Within DFT-r2SCAN, Hg₂Cs₂F₇ (space group P-1) is found to have a ΔEf of -2.03 eV atom⁻¹.
Within DFT-r2SCAN, GaNdGe₂O₇ (space group P2₁/c) is found to have a stiffness matrix element C44 of 63.9 GPa, a stiffness matrix element C55 of 62.0 GPa, a stiffness matrix element C66 of 59.0 GPa, a stiffness matrix element C15 of 15.7 GPa, a stiffness matrix element C25 of -1.2 GPa and a stiffness matrix element C35 of -30.8 GPa.
Within DFT-r2SCAN, GaZnZr₂ (space group P4/mmm) is found to have an interband imaginary permittivity ε″ at 0.5 eV of 56, an interband imaginary permittivity ε″ at 0.75 eV of 42, an interband imaginary permittivity ε″ at 1 eV of 33, an interband imaginary permittivity ε″ at 1.25 eV of 22, an interband imaginary permittivity ε″ at 1.5 eV of 21 and an interband imaginary permittivity ε″ at 2 eV of 17.
Within DFT-r2SCAN, AgCaAs (space group P6₃mc) is found to have a density of states effective mass for electrons of 0.071 m0, an effective density of states in the conduction band at 300 K of 4.7e+17 cm⁻³, an energy difference between the first and second conduction bands of 0.40 eV, an effective hole mass of 0.19 m0, a hole density-of-states effective mass of 0.36 m0 and an effective density of states for holes at T = 300 K of 5.4e+18 cm⁻³.
Within r2SCAN+rVV10, C₁₀H₂₀F₂N₂O₂Si₂ (space group P2₁/c) is found to have a 2p-projected electron count per C site in the occupied bands of 3.0, a centroid of the occupied C 2p PDOS (E_VBM = 0) of -3.87 eV, a 2p-projected electron count per O site in the occupied bands of 4.6, a centroid of the occupied O 2p PDOS (E_VBM = 0) of -3.18 eV, a 2p-projected electron count per F site in the occupied bands of 5.7 and a centroid of the occupied F 2p PDOS (E_VBM = 0) of -3.51 eV.
Within DFT-r2SCAN, IrLa₂ (space group P4₂/mnm) is found to have an interband imaginary permittivity ε″ at 0.5 eV of 25, an interband imaginary permittivity ε″ at 0.75 eV of 32, an interband imaginary permittivity ε″ at 1 eV of 28, an interband imaginary permittivity ε″ at 1.25 eV of 26, an interband imaginary permittivity ε″ at 1.5 eV of 32 and an interband imaginary permittivity ε″ at 2 eV of 12.
Within r2SCAN+rVV10, SrZr2Se4 (space group Cmcm) is found to have a 4d-projected electron count per Zr site in the occupied bands of 2.9, a 4p-projected electron count per Se site in the occupied bands of 4.8 and an EF-referenced center of mass of the occupied Se 4p partial DOS of -4.25 eV.
Ir₂MoTa (space group P4/mmm) was studied in DFT-r2SCAN, where its ρλ figure of merit along the worst transport axis equals 7.29 ×10⁻¹⁶ Ω m².
tetragonal thallium monoselenide was studied in r2SCAN with spin–orbit coupling, where its r2SCAN gap with SOC equals 0.13 eV. Experimentally, it has a band gap of 0.74 eV (298 K).
Within DFT-r2SCAN, Ag₆InO₁₁N (space group Fmm2) is found to have a net magnetic moment μ of 0.00 μB/atom.
CdGeTeO₆ (space group P-31c) was studied in DFT-r2SCAN, where its volume per atom equals 12.0 A^3/atom.
Within r2SCAN+rVV10, VAsTe₄ (space group C2/m) is found to have a stiffness matrix element C46 of -2.0 GPa.